[DFT (PBEsol)] Ni3Cu5 (Cm), +2.25% biaxial strain in the (001) plane (remark: doubtful): density of states within about 0.2 eV of the Fermi level = 0.789 states/eV per atom
[DFT (PBEsol)] WNbSe4 (P-6m2): density of states within about 0.2 eV of the Fermi level = 0.467 states/eV per atom
[WC] B2 CoFe (Pm-3m), +3% uniaxial strain along [111], other dimensions held: density of states within about 0.2 eV of the Fermi level = 0.739 states/eV per atom, mean Fermi velocity = 3.764 10⁵ m/s, spin polarisation near the Fermi level = -58.08 %, largest spin moment on one atom = 2.762 μB; vs measured: unstrained CoFe (Pm-3m): ordered moment 2.9 μB (for Fe)
[DFT (r2SCAN)] Pt2Ir2SiGe3 (Pm, #6): density of states within about 0.2 eV of the Fermi level = 0.141 states/eV per atom
[DFT (PBE)] IrPd2NiGe2 (P-4m2, #115), uniaxial strain ∥ [001]: -0.8%: density of states within about 0.2 eV of the Fermi level = 0.386 states/eV per atom, energy relative to the unstrained cell = 0.616 meV/atom, uniaxial stress, positive in tension = -1.522 GPa
[PBE+rVV10L] MnNiP (P-62m, #189), (0001) in-plane biaxial strain of +1.6%: density of states within about 0.2 eV of the Fermi level = 0.717 states/eV per atom, spin polarisation near the Fermi level = -58.91 %, largest spin moment on one atom = 2.451 μB
[DFT (PBE)] NaNiSe2 (C2/c, #15), (001) in-plane biaxial strain of +2%: density of states within about 0.2 eV of the Fermi level = 0.832 states/eV per atom, energy relative to the unstrained cell = 2.933 meV/atom, mean in-plane stress, positive in tension = 0.964 GPa
[DFT (PBEsol)] AlTaSi2 (R3m, #160), P = 8 GPa: density of states within about 0.2 eV of the Fermi level = 0.494 states/eV per atom, mean Fermi velocity = 3.633 10⁵ m/s
[DFT (PBE)] MnFe2 (Cmmm, #65), (001) in-plane biaxial strain of +1.5%: density of states within about 0.2 eV of the Fermi level = 1.141 states/eV per atom, spin polarisation near the Fermi level = 50.53 %, largest spin moment on one atom = 2.302 μB, energy relative to the unstrained cell = 6.051 meV/atom, mean in-plane stress, positive in tension = 5.589 GPa
[DFT-LDA] FeCoGa2 (P2_1, #4): density of states within about 0.2 eV of the Fermi level = 0.964 states/eV per atom, spin polarisation near the Fermi level = -29.74 %, largest spin moment on one atom = 1.847 μB
[DFT (PBEsol)] HfZrN2 (P4/mmm, #123), (001) in-plane biaxial strain of +3%: density of states within about 0.2 eV of the Fermi level = 0.317 states/eV per atom, mean Fermi velocity = 10.06 10⁵ m/s, energy relative to the unstrained cell = 40.62 meV/atom, mean in-plane stress, positive in tension = 16.91 GPa
[DFT (PBEsol)] NbTaMo2Si4 (Pmmm, #47): density of states within about 0.2 eV of the Fermi level = 0.595 states/eV per atom
[DFT (PBEsol)] TiNbAl6 (Cmmm, #65): density of states within about 0.2 eV of the Fermi level = 0.314 states/eV per atom
[WC] NbRhCoAg (Pmmm), +3% biaxial strain in the (001) plane: density of states within about 0.2 eV of the Fermi level = 0.296 states/eV per atom, mean Fermi velocity = 3.531 10⁵ m/s
[rVV10] β1-PdZn, ε = +1.6% along [001], all other strain components zero: density of states within about 0.2 eV of the Fermi level = 0.226 states/eV per atom, mean Fermi velocity = 11.08 10⁵ m/s, energy relative to the unstrained cell = 1.715 meV/atom, uniaxial stress, positive in tension = 2.482 GPa
[DFT (PBE)] Fe3Co2 (C2/m, #12), (010) in-plane biaxial strain of +1%: density of states within about 0.2 eV of the Fermi level = 0.644 states/eV per atom, spin polarisation near the Fermi level = -54.60 %, largest spin moment on one atom = 2.627 μB, energy relative to the unstrained cell = 1.557 meV/atom, mean in-plane stress, positive in tension = 2.526 GPa
[revPBE] TiC (Fm-3m, #225), fixed HfC cell: density of states within about 0.2 eV of the Fermi level = 0.171 states/eV per atom, mean Fermi velocity = 5.439 10⁵ m/s
[SCAN] ZrNiSi2 (Pmn21), -0.5% biaxial strain in the (010) plane: density of states within about 0.2 eV of the Fermi level = 0.271 states/eV per atom
[DFT (PBE)] B2 ZrRu (Pm-3m, #221): density of states within about 0.2 eV of the Fermi level = 0.303 states/eV per atom
[DFT (PBE)] L12 Pt3Fe (Pm-3m) (remark: not the ground state): density of states within about 0.2 eV of the Fermi level = 1.097 states/eV per atom, mean Fermi velocity = 3.006 10⁵ m/s, spin polarisation near the Fermi level = -38.62 %, shear modulus (Hill average) = 87.58 GPa, Young's modulus (Hill average) = 232.9 GPa, elastic constant C11 = 316.5 GPa
[DFT (PBE)] FeCoPd (I4mm, #107): density of states within about 0.2 eV of the Fermi level = 0.821 states/eV per atom, mean Fermi velocity = 3.001 10⁵ m/s, spin polarisation near the Fermi level = -66.81 %, largest spin moment on one atom = 2.879 μB
[r2SCAN+D3(BJ)] CdSn2ZnO4 (Pmm2, #25): density of states within about 0.2 eV of the Fermi level = 0.104 states/eV per atom
[DFT (PBEsol)] RuCo3Si4 (R3, #146): density of states within about 0.2 eV of the Fermi level = 0.752 states/eV per atom, largest spin moment on one atom = 0.000 μB
[PBE+D3(BJ)] ZrSnSe4 (P2/m, #10): density of states within about 0.2 eV of the Fermi level = 0.237 states/eV per atom